Calculated properties

crystal; space group; system; theory; result; observed
Cs3CrO4 (cesium chromium oxide); Pnma, #62; -; r²SCAN+U; energy of formation -2.0 eV per atom; Cs3CrO4 (phase not stated): formation enthalpy -1543.1 kJ/mol, or -1.9992 eV/atom
Mg4Ni2PtO8 (magnesium nickel platinum oxide); I4/mmm, #139; -; r²SCAN+U; density 5.92 g/cm³; -
MgCo2NiB2 (magnesium cobalt nickel boride); P6_222, #180; -; r²SCAN; "shear modulus 78 GPa; Young's modulus 209 GPa"; -
Tm2Pd2In intermetallic; P4/mbm, #127; -; r²SCAN; "density 10.50 g/cm³; energy above competing phases -20 meV/atom; states at Fermi level 0.42 per eV per atom"; -
Mg3VO4 (magnesium vanadium oxide); R-3m, #166; species: O2; r²SCAN; "energy to give off O2 8.81 eV per molecule; mass that the first step gives off as O2 4.9 %"; -
Mn2SnSe4; Cmmm; -; r²SCAN+rVV10; energy of formation -0.7 eV per atom; -
Hf2ON2; P-3m1, #164; -; r²SCAN; energy of formation -2.3 eV per atom; -
LiMnF3 (lithium manganese fluoride); R3, #146; -; r²SCAN; "density 3.52 g/cm³; energy above competing phases 40 meV/atom; cohesive energy 4.45 eV/atom"; -
Ce8Re13B12 (cerium rhenium boride); R-3m, #166; -; r²SCAN; volume 14 Å³ per atom; -
RbIO3; R3m; -; diffusion Monte Carlo on cohesion (with LDA's fixed nodes); cohesive energy by diffusion Monte Carlo 2.99 eV per atom; -
LaGdO3; R3c; -; r²SCAN; "density 7.03 g/cm³; energy above competing phases 38 meV/atom; cohesive energy 6.96 eV/atom"; -
Na3CaCl3 (sodium calcium chloride); Pm-3m, #221; -; r²SCAN+rVV10; volume 26 Å³ per atom; -
Mg3Pd; Fm-3m; -; GGA-PBE; "density 4.05 g/cm³; cohesive energy 2.41 eV/atom; states at Fermi level 0.34 per eV per atom"; -
SrRe2P2 (strontium rhenium phosphide); I4/mmm, #139; -; GGA-PBE; volume 19 Å³ per atom; -
La2Hf4O11 (lanthanum hafnium oxide); C2, #5; -; r²SCAN; net moment 0.0 μB per atom; -
SrV2B6 (strontium vanadium boride); Immm, #71; -; r²SCAN; energy of formation -0.6 eV per atom; -
Si2O3(OH)2·3H2O; P1, #1; -; r²SCAN+rVV10; "density 1.65 g/cm³; energy above competing phases 34 meV/atom; cohesive energy 4.54 eV/atom"; -
Na2MnTeO6; P-31c, #163; -; r²SCAN+U; net moment 0.0 μB per atom; -
LiLa2Ni2N3 (lithium lanthanum nickel nitride); Immm, #71; -; r²SCAN; "largest atomic moment 0.45 μB; magnetisation 0.00 T; size of the spin polarisation at Fermi level 0.0 %; lead of parallel spins over the best other order -18.9 meV per magnetic atom"; -
MgMnSe2 (magnesium manganese selenide); I-42d, #122; -; r²SCAN+rVV10; net moment 0.0 μB per atom; -
CaBeAsH; P3m1, #156; -; GGA-PBE; energy of formation -0.7 eV per atom; -
MnFeSi (manganese iron silicide); Pnma, #62; -; r²SCAN; energy of formation -0.2 eV per atom; -
NaLi2Cl3; Cmc21; -; PBE0; band gap by PBE0 7.39 eV; -
Ag5Hg2Cl9; C2/m; gap: HSE06, wavelength: 589, thickness: 500; r²SCAN with independent particles and HSE06's gap, at long wavelengths; "long-wave refractive index by independent particles 1.99; long-wave birefringence by independent particles 0.200"; -